Computed values

crystal  case  theory  remark  electron affinity χ [eV]
Ga2Si2P3Br3  2D sheet  DFT-PBEsol  doubtful  3.9
BiSb3SeTe5  sheet, +4% uniaxial strain in its plane, at right angles to a shortest lattice vector  DFT-r2SCAN  doubtful  4.5
tungsten disulphide  2D sheet, -0.5% in-plane biaxial strain  DFT-HSE06  -  3.9
Sb2S3  sheet, -1.6% uniaxial strain along a shortest lattice vector  HSE06@PBE  -  3.7
ordered In0.75Ga0.25Te  2D sheet, uniaxially strained by +0.75% along a shortest lattice vector  HSE06@PBE  -  3.8
ordered GeSe0.5Te0.5  2D sheet, +0.75% in-plane biaxial strain  DFT-HSE06  -  3.3
ordered Sn0.5Ge0.5Sb2Se4  2D sheet  DFT-PBEsol  doubtful  5.5
GeBiSbTe4  sheet, +2.4% biaxial strain in its plane  DFT-HSE06  doubtful  5.2
USbAsO6  2D sheet, +3% in-plane biaxial strain  r2SCAN+D3(BJ)+SOC  doubtful  4.6
ZrSn3Se8  sheet  v2-sregTM  -  5.8
ordered Hf0.75Ti0.25S2  2D sheet  HISS  -  5.3
ordered W0.5Mo0.5O3  2D sheet, +1.6% in-plane biaxial strain  LDA+SOC  doubtful  6.9